DFT results

When C14H14Br2N6O (P-1) is calculated with r2SCAN+rVV10, the N 2p electron count per atom (filled states) is 3.4, the band center ε_2p − E_VBM of occupied N states is -4.55 eV, the Br 4p electron count per atom (filled states) is 5.0 and the band center ε_4p − E_VBM of occupied Br states is -2.36 eV.
We ran r2SCAN on La2Ni3AlSn4 (P-4m2, no. 115) and found that its Al 3p electron count per atom (filled states) is 2.1, its occupied Al 3p band center relative to the Fermi level is -3.93 eV, its Sn 5s electron count per atom (filled states) is 1.3, its occupied Sn 5s band center relative to the Fermi level is -7.89 eV, its Sn 5p electron count per atom (filled states) is 2.9 and its occupied Sn 5p band center relative to the Fermi level is -3.09 eV.